DFT results

monoclinic InAl2P2Bi (No. 8) by MS-B86bl => electron effective mass 0.09 electron masses
trigonal SnSeTe (No. 164) by optB88-vdW (remark: without LO-TO splitting) => highest zone-center phonon 151 cm⁻¹
In2Ga4NP4As (P1), +0.5% biaxial strain in the (100) plane by PET-OMAD-S+D3(BJ) (machine-learned potential) => volume 20 Å³ per atom
trigonal V3Ta3CN2 (No. 156) by r2SCAN+SOC => density of states within about 0.2 eV of the Fermi level 0.502 states/eV per atom
cubic Cu4AuZr (No. 216), +0.8% biaxial strain in the (111) plane by PET-MAD-S 1.6 (machine-learned potential) => energy relative to the unstrained cell 1.376 meV/atom, mean in-plane stress, positive in tension 1.986 GPa
TiSi2-type Al2Ru, +1% biaxial strain in the (100) plane, other dimensions held by MACE-MPA-0 (machine-learned potential) => energy relative to the unstrained cell 3.693 meV/atom, mean in-plane stress, positive in tension 4.133 GPa
tetragonal K4OBrI (No. 107) by GGA-PBEsol => lowest optical phonon at the zone centre (negative if imaginary) 41.57 cm⁻¹
tetragonal InPt2Sc (No. 123) by r²SCAN => density of states within about 0.2 eV of the Fermi level 0.406 states/eV per atom, Drude plasma energy (mean over directions) 5.145 eV, Drude plasma energy (in the basal plane) 6.179 eV, Drude plasma energy (along c) 1.747 eV, resistivity times mean free path, ρλ (mean over directions) 13.09 10⁻¹⁶ Ω m², resistivity times mean free path, ρλ (in the basal plane) 9.106 10⁻¹⁶ Ω m²
tetragonal Ru2LaGeP (No. 107) by HSE => density of states within about 0.2 eV of the Fermi level 0.332 states/eV per atom, shear modulus (Hill average) 92.96 GPa, Young's modulus (Hill average) 226.9 GPa, elastic constant C11 302.1 GPa, elastic constant C12 106.2 GPa, elastic constant C13 78.07 GPa
orthorhombic AlGa2InSbAs3 (No. 38) by SCAN (remark: doubtful: it includes the strain energy of another functional's geometry) => energy of mixing from InGa2AlSb4 and InGa2AlAs4 in the Amm2 structure 40.09 meV/atom
L12 MnNi3 (Pm-3m), -1% uniaxial strain along [110] by MVS => computed band gap 0.0 eV; vs expt.: unstrained MnNi3 (ordered fcc, Pm-3m): band gap = 0 eV (metallic, no gap)
rhombohedral LuAg3Br6 (No. 146) by LDA => electron effective mass 0.23 electron masses
hexagonal SrCsCO3F (No. 187) by r²SCAN => lattice constant a 5.364 Å, lattice constant c 4.944 Å, density 4.038 g/cm³, mean distance to the nearest neighbour 1.880 Å
Fr2PdH6 (Fm-3m), at 3 GPa by r²SCAN => volume 18 Å³ per atom
orthorhombic InBPAs (No. 25) by GGA-PBEsol => bulk modulus 90 GPa
monoclinic ordered Ga0.25Al0.75N (No. 12), -1% biaxial strain in the (001) plane by GGA-PBEsol => volume 8 Å³ per atom
AlSb (F-43m), +2% biaxial strain in the (111) plane, other dimensions held by GGA-PBEsol => energy relative to the unstrained cell 8.940 meV/atom, mean in-plane stress, positive in tension 2.432 GPa
orthorhombic In4GaAsBi4 (No. 44) by r²SCAN => formation energy -0.1 eV per atom
orthorhombic Al3Ga3P4Sb2 (No. 25) by vdW-DF-C09 => computed smallest direct gap 0.812 eV
tetragonal KHCl2 (No. 140) by GGA-PBEsol => formation energy -1.3 eV per atom
rock-salt MgSe (Fm-3m), -1% biaxial strain in the (001) plane by WC => energy relative to the unstrained cell 1.945 meV/atom, mean in-plane stress, positive in tension -1.519 GPa
A15-type V3Ge, +2.4% uniaxial strain along [110] by r2SCAN+rVV10 => density of states within about 0.2 eV of the Fermi level 1.335 states/eV per atom, energy relative to the unstrained cell 3.355 meV/atom, uniaxial stress, positive in tension 4.056 GPa
cubic TaTiBa2O6 (No. 225) by TPSS => volume 13 Å³ per atom
tetragonal Al4AgTi5 (No. 123) by r2SCAN+rVV10 => density of states within about 0.2 eV of the Fermi level 0.814 states/eV per atom